{"compound": "LuScTa₂O₈", "space_group": "P2, #3", "system": "neutral scandium-on-tantalum antisite defect (site 2 of 2), 24-atom cell, from the pure elements", "method": "DFT-PBEsol", "defect formation energy [eV]": 4.31}
{"compound": "CaCd₂As₂ (11-20)", "space_group": "P-3m1, #164", "system": "6.6 Å film", "method": "DFT-PBEsol", "ionization energy [eV]": 4.37}
{"compound": "HfTaSi", "space_group": "Ima2, #46", "method": "DFT (r2SCAN)", "density of states within about 0.2 eV of the Fermi level [states/eV per atom]": 0.491}
{"compound": "TiNbN₂", "space_group": "I4₁/amd, #141", "method": "DFT (r2SCAN)", "lattice constant a [Å]": 4.335, "lattice constant c [Å]": 8.651, "density [g/cm³]": 6.897, "mean distance to the nearest neighbour [Å]": 2.129, "shortest distance between two atoms [Å]": 2.117}
{"compound": "HfTaNbC₃ (010)", "space_group": "Imm2, #44", "system": "6.7 Å film", "method": "DFT (r2SCAN)", "work function [eV]": 3.26}
{"compound": "Zr2NiZnGe2", "space_group": "Immm", "system": "(010) surface, 7.7 Å film", "method": "DFT-PBEsol", "surface energy [J/m2]": 2.08}
{"compound": "In3Ga2As4Sb", "space_group": "Imm2", "system": "(100) surface, 6.4 Å film", "method": "PBE+D3(BJ)", "remark": "doubtful: the gap is so narrow that the bands may be crossed or inverted", "calculated smallest direct gap [eV]": 0.550}
{"compound": "α-sodium aluminum dioxide (11-20)", "system": "8.6 Å film", "method": "PBEsol+D3(BJ)", "ionization energy [eV]": 4.91}
{"compound": "ordered Ta₃Sn₀.₂₅Ge₀.₂₅Si₀.₅", "space_group": "Fm-3, #202", "method": "LAK", "density of states within about 0.4 eV of the Fermi level [states/eV per atom]": 0.835}
{"compound": "CdZn4Se5", "space_group": "R3m", "system": "(11-20) surface, 6.1 Å film", "method": "DFT-PBEsol", "electron affinity [eV]": 3.87}
{"compound": "CsCl-type SiCo (110)", "system": "17.7 Å film", "method": "DFT-PBEsol", "net moment [μB/atom]": 0.24}
{"compound": "karelianite (divanadium trioxide)", "method": "DFT (LDA)", "net moment [μB/atom]": 0.43}